When the gas-phase reaction La(NHMe)3 → LaH(NHMe)2 + HN=CH2 is calculated with r2SCAN-D4//PBE0-D3(BJ) (remark: not checked against measurements; the saddle lies below the separated products), the single-step barrier height in enthalpy at 298 K is 130.4 kJ mol⁻¹.
When an O atom (bonded to 2 In and 2 Zn; 3.58 Å from the defect) at an O vacancy (charge +2; the missing O was bonded to 1 In and 3 Zn; nearest metals Zn at 2.2 Å, Zn at 2.6 Å, In at 2.7 Å, Zn at 2.7 Å and Zn at 3.3 Å) in amorphous In-Ga-Zn oxide (In:Ga:Zn = 3:1:1) is calculated with HSE06 on r2SCAN geometries (remark: such values missed their lab check; a learned potential made the glass; the sign means little, as η is near 1), the ¹⁷O QCC (C_Q) is -1.60 MHz.
We ran DFT-r2SCAN on the vacancy–H complex (Vac_C–H_i) in 4H-SiC (lowest-energy configuration for each charge state) (remark: not checked against measurements) and found that its lowest eigenvalue of the elastic dipole tensor in charge state +1, with the Fermi level at the VBM (positive for lattice expansion) is -5.8 eV, its median eigenvalue of Pij for q = +1 and EF = Ev (positive = lattice expansion) is -0.3 eV and its most positive principal value of the elastic dipole tensor for charge state +1, Fermi level pinned at the VBM (positive for an expansive defect) is 13.0 eV.
We ran DD-r2SCAN on the As–vacancy complex (As_N–Vac_Ga) in wurtzite GaN (No. 186) (total spin moment of 1 μB in the 0 charge state and 0 μB in the -1 charge state) (remark: the same atoms are lower as another defect; it has rearranged away from the named sites; one charge is never the lowest (negative U)) and found that its ΔQ (0/-1) is 11.04 amu^½ Å and its maximum displacement of any atom between the q = 0 and q = -1 geometries is 1.02 Å.
We ran HSE06 on r2SCAN geometries on an O atom (bonded to 4 Zn; 2.97 Å from the defect) at an O vacancy holding one H (charge +1; as H on metal; the missing O was bonded to 1 In, 1 Ga and 1 Zn; nearest metals Ga at 2.0 Å, Zn at 2.0 Å, In at 2.5 Å, Zn at 3.2 Å and In at 3.4 Å) in amorphous InGaZnO4 (remark: such values missed their lab check; a learned potential made the glass) and found that its ¹⁷O QCC (C_Q) is 1.95 MHz.
We ran DFT-r2SCAN on the Al atom at the [1-100]-axis symmetric tilt grain boundary on the (11-22) plane of hcp Ru (solute concentration at the boundary of 1 atom/0.95 nm²) (remark: only its sign was checked against measurements; the host has moments that may be an artifact) and found that its change in Griffith work of interfacial separation per solute atom (Rice-Wang, negative if embrittling), solute at the energetically preferred site on either fracture surface is -0.89 eV and its W_sep(segregated) − W_sep(clean), solute at the lowest-energy site on either fracture surface is -0.15 J m-2.
When the gas-phase dissociative electron attachment e⁻ + Ti(OMe)4 → Ti(OMe)3 + OCH3⁻ is calculated with ωB97M-V//ωB97X-D3(BJ) (remark: not checked against measurements), the thermodynamic threshold energy at 0 K is 2.35 eV.
When Pd on Si's site in beta-Si3N4 (P63/m) (net spin 1 μB at charge +1 and 2 μB at charge 0) is calculated with DD-r2SCAN (remark: the spin is unsure; such values missed their lab check), the reorganisation energy λ for q = +1, starting at the q = 0 equilibrium geometry is 0.55 eV, the Huang–Rhys S of the final charge state +1 after a vertical transition at the geometry of charge state 0 is 11, the effective harmonic phonon energy of the q = +1 potential energy curve in the +1/0 configuration coordinate diagram is 36 meV, the reorganisation energy λ for q = 0, starting at the q = +1 equilibrium geometry is 0.60 eV, the Huang–Rhys S of the final charge state 0 after a vertical transition at the geometry of charge state +1 is 12 and the effective harmonic phonon energy of the q = 0 potential energy curve in the +1/0 configuration coordinate diagram is 38 meV.
We ran harmonic transition-state theory on r2SCAN+rVV10//rev-vdW-DF2 on CCO(ads) → C2(ads) + O(ads) on the Rh(111) surface (remark: the same calculation in rev-vdW-DF2 missed its lab check on barriers; the slab's lower magnetic state isn't used) and found that its log10 of the forward rate constant in s⁻¹ at 200 °C is -15.4, its log10 of the forward rate constant in s⁻¹ at 300 °C is -10.6, its log10 of the forward rate constant in s⁻¹ at 400 °C is -7.3 and its log10 kb (s⁻¹ per site, unit coverages) at 300 °C is -3.7.
We ran LC-ωPBE-D3(BJ)/SMD//B3LYP-D4 on the wet-etch step in which HCl in water breaks the Ga-P bond of the GaP cluster model Ga(OH)2(H2O)-PH2 (with 3 extra waters treated explicitly, 1 mol L⁻¹ preassembled etchant, metal first coordinates the incoming group) (remark: this method missed its lab check; in ωB97M-V/SMD it lies below a neighboring minimum, so is no barrier from that side; includes the metal's uptake of water; the metal may hold too few waters) and found that its Gibbs free energy of TS3 (Ga-P bond cleavage) relative to the separated reactants at 25 °C is -37.5 kJ mol⁻¹.
When the O interstitial (O_i) in zincblende GaP (No. 216) (electrically neutral, 1x10^20 defects/cc) is calculated with PBEsol (partly with r2SCAN force constants) + T-matrix and Boltzmann transport (remark: the same calculation in r2SCAN missed its lab check; rough, as an atom is too loosely held to be harmonic), the κL (300 K, massless defect, IFC perturbation only) is 50.7 W/m·K.
When I atom transfer from adsorbed WOI to the Si-terminated (112) surface of tetragonal WSi2, leaving WO* is calculated with rev-vdW-DF2 (remark: this method puts whole depositions too far uphill), the reaction energy for separately adsorbed reactants and products is 0.16 eV.
We ran PBE0-D3(BJ)//ωB97X-D3(BJ) on gas-phase Co(CO)2(NO) fragmentation yielding Co(CO)(NO) and CO (remark: not checked against measurements) and found that its BDE at 0 K is 1.45 eV.
When the Cl interstitial (Cl_i) in cubic BP is calculated with DD-RSH-CAM (remark: a lower state may be missing; not converged with the cell's size; a charge may not be stable; this method missed its lab check), the ε(0/−1) − Ev is 1.90 eV and the Ec − ε(0/−1) is 0.06 eV.
When a 5-layer stack of BN in Ab Bc Ca Ab Ca stacking (sites labeled bottom to top, uppercase for anions and lowercase for cations) is calculated with HSE06 on r2SCAN+rVV10 geometries (remark: not checked against measurements), the Ev(K) vs. top-surface vacuum level is -6.388 eV, the fraction of the VBM probability density in layer 1 from the bottom is 100 %, the fraction of the VBM probability density in layer 2 from the bottom is 0.00 %, the fraction of the VBM probability density in layer 3 from the bottom is 0.00 %, the fraction of the VBM probability density in layer 4 from the bottom is 0.00 % and the fraction of the VBM probability density in layer 5 from the bottom is 0.00 %.
We ran DFT-r2SCAN on tetragonal (P42/nmc) HfO2 with Ce on 12.5% of the cation sites, with the dopants filling adjacent cation planes in turn, normal to the polar phase's b axis (stress-free, Hf28Ce4O64 cell) (remark: the same calculation in r2SCAN+rVV10 missed its lab check; the tetragonal cell is distorted, and is tetragonal only on average; functionals disagree widely; the atoms moved further after the cell was relaxed, which leaves some stress) and found that its average clamped static dielectric constant is 52.4, its ε_min^S (static, smallest principal value) is 21.1, its intermediate principal static κ at fixed strain is 37.9 and its highest principal component of the static clamped-strain permittivity is 98.4.
When an O atom (bonded to 2 In and 2 Zn; to 2 In and 1 Zn without the defect; 2.98 Å from the defect) at an O vacancy holding one H (charge -1; as H on metal; the missing O was bonded to 1 In, 1 Ga and 2 Zn; nearest metals Ga at 1.5 Å, In at 1.9 Å, Zn at 2.2 Å, In at 3.0 Å and In at 3.6 Å) in amorphous In-Ga-Zn oxide (In:Ga:Zn = 2:1:2) is calculated with LAK on r2SCAN geometries (remark: such values missed their lab check; a learned potential made the glass; metals trap two of the electrons, and in HSE06 such forms are almost never as stable as charge +1), the ¹⁷O QCC (C_Q) is -2.28 MHz.
We ran TASK on interstitial H near the interface of amorphous SiO2 on amorphous InGaZnO4 (5.3 Å into the amorphous InGaZnO4 from interface 1, bonded to 1 O at charge +1, bonded to 1 Ga at charge -1) (remark: one site in one model; shallow levels aren't counted) and found that its most stable charge state over the full EF range of the a-InGaZnO4 bandgap is 1 e.
We ran DFT-r2SCAN on an O atom (bonded to 1 In, 1 Ga and 1 Zn at 1.85 to 2.12 Å) in a-InGaZnO (In:Ga:Zn = 2:1:3) (pristine, quenched model 1) (remark: such values missed their lab check; a learned potential made the glass) and found that its ¹⁷O QCC (C_Q) is 4.34 MHz and its EFG tensor asymmetry is 0.59.
We ran rev-vdW-DF2 on an ordered monolayer of the alkyne C10H18 (R-C≡CH → RCC* + ½ H2, R = octyl) on (100) face of bare copper (molecular coverage 4.51 nm⁻², 2 per periodic cell) (remark: not checked against measurements) and found that its energy change per molecule on reaction of the gas with the uncoated surface (negative if energy is released) is -1.62 eV, its monolayer formation energy per unit area from the uncoated surface and the gas (negative if favourable) is -7.3 eV/nm² and its substrate workfunction (WF) before SAM deposition is 4.81 eV.
When gaseous SiF3(OPh) (name: trifluoro(phenoxy)silane) is calculated with ωB97M-V without VV10//ωB97X-D3(BJ), the permanent electric dipole moment is 2.18 D.
When gaseous InMe2(Me-amd) (name: (N,N'-dimethylacetamidinato)dimethylindium) is calculated with ωB97M-V without VV10//ωB97X-D3(BJ) (remark: not checked against measurements), the mean static electronic polarizability volume α′ is 19.2 Å³.
We ran r2SCAN+rVV10 on an antiparallel bilayer of SnS2 in AbC AcB stacking (at +2% biaxial strain, sites lettered from the bottom, anions in capitals) (remark: not checked against measurements) and found that its valence-band maximum (VBM) energy referenced to the upper vacuum level, at a fraction 0.48 of the path from Γ to K is -7.129 eV, its fraction of the VBM probability density in layer 1 from the bottom is 48 %, its fraction of the VBM probability density in layer 2 from the bottom is 52 %, its vacuum-aligned CBM at M (top-side vacuum reference) is -5.356 eV, its share of the CBM partial charge density in layer 1 from the bottom is 37 % and its share of the CBM partial charge density in layer 2 from the bottom is 63 %.
We ran optB88-vdW//r2SCAN+rVV10 on the reaction RuCp2 → C10H9Ru* + H* (by C-H scission, on the surface's metal atoms; RuCp2 = bis(cyclopentadienyl)ruthenium) at a full inhibitor layer of butylphosphonic acid (bound by BuPO3H2 → PC4H10O3* + ½ H2; 5.6 per nm²), less one molecule per cell, on clean TiN(100) surface (1.78 nm² of surface per supercell) (remark: not checked against measurements; from a constrained structure, not a true saddle) and found that its transition-state level, with the zero of energy at the separated reactants is 4.62 eV, its ΔE‡ (from the adsorbed state) is 5.46 eV and its increase in TS energy caused by the inhibitor, relative to the uninhibited surface, each at its best site is 3.94 eV.
We ran PBEsol on rescaled r2SCAN geometries on a freestanding (100) thin film (t = 0.75 nm) of AlRu (No. 221) (5 atomic planes, Al termination on each side, ordered O adsorption on the top surface at 5.6 atoms nm⁻²) (remark: this method missed its lab check on elements' work functions) and found that its (Φ_top + Φ_bottom)/2 is 3.93 eV.
We ran r2SCAN+rVV10 on HfO2:Al (18.8 cat%) in the monoclinic P21/c phase with compensating V_O on 4.69% of sites (fully relaxed Hf26Al6O61 supercell, one special quasi-random structure) and found that its average clamped static dielectric constant is 16.4, its ε_min^S (static, smallest principal value) is 14.5, its intermediate principal static κ at fixed strain is 16.9 and its highest principal component of the static clamped-strain permittivity is 17.8.
We ran DD-RSH-CAM on a Rh-for-Ti substitution (Rh_Ti) in tetragonal perovskite TiBaO3 (remark: the perfect host is probably unstable at 0 K; less sure for a partly filled d or f shell; a charge may not be stable) and found that its ε(+1/0) − Ev is 1.35 eV, its Ec − ε(+1/0) is 3.00 eV, its ε(0/−1) − Ev is 1.38 eV and its Ec − ε(0/−1) is 2.97 eV.
When the perovskite compound SrTiO3 (fully strained (001)-oriented film on LaNiO3, I4cm symmetry, pseudocubic axes a ≤ b) is calculated with r2SCAN+rVV10 (remark: not checked against measurements; omits the quantum motion that keeps real SrTiO3 non-polar), the avg. Ti polar shift ∥ a is 0.000 Å, the b component of the average Ti polar displacement is 0.000 Å and the c component of the average Ti polar displacement is 0.120 Å.
We ran B3LYP-D4/C-PCM on the fourth intermediate in the aqueous cleavage of the Si-N bond of SiF3-NHSiH3 (a cluster model of silicon nitride) by water (helped by NH3) (3 further explicit waters, etchant at 1 mol/L, associative path; at this point: adduct) and found that its Si–N distance to the leaving group is 2.078 Å, its length of the new Si-O bond is 1.591 Å and its entering group–reaction centre–leaving group bond angle is 91 °.
When Ag on Al's site in wurtzite AlN (P63mc) (in its lowest form at each charge) is calculated with DFT-HSE06 (remark: not checked against measurements), the relaxation volume (charge state -1, electron reservoir at the VBM) is 9.6 Å³, the charge-state -1 relaxation volume, Fermi level pinned to the conduction band edge is 2.6 Å³, the dΔE_f/dε for (001) in-plane biaxial strain (positive in tension), q = -1, εF = 0 at the VBM is -340 meV/% and the dE^f/dε under [100] uniaxial tension, charge state -1, EF = EV is -121 meV/%.
We ran B2GP-PLYP-D3(BJ)//ωB97X-D3(BJ) on e + ZrCl4(THF) → ZrCl3(THF) + Cl⁻ (dissociative attachment, gas phase) (thf: tetrahydrofuran) (remark: not checked against measurements) and found that its thermodynamic threshold energy at 0 K is 1.31 eV.
When a substitutional Ga atom in the top layer of Ir(100) is calculated with rev-vdW-DF2 (remark: this method missed its lab check on pure metals; the real surface reconstructs, unlike this one), the substitution energy of Ga for Ir (Ga referenced to gas-phase GaH3 minus 3/2 H2, Ir to solid Ir) is -2.90 eV and the segregation energy relative to the equivalent site 3.8 Å below the surface (negative if this site is favored) is -1.22 eV.